Computed values

According to r²SCAN, an O atom (bonded to 4 Ga; to 3 Ga without the defect; 3.86 Å from the defect) at an O vacancy (charge +2; the missing O was bonded to 3 Ga; nearest metals Ga at 1.7 Å, Ga at 2.0 Å, Ga at 2.0 Å, Ga at 3.0 Å and Ga at 3.5 Å) in amorphous Ga2O3 (remark: such values missed their lab check; a learned potential made the glass; includes a lasting rearrangement of the glass) has a quadrupole coupling C_Q of ¹⁷O of -3.12 MHz and a field-gradient asymmetry η of 0.29.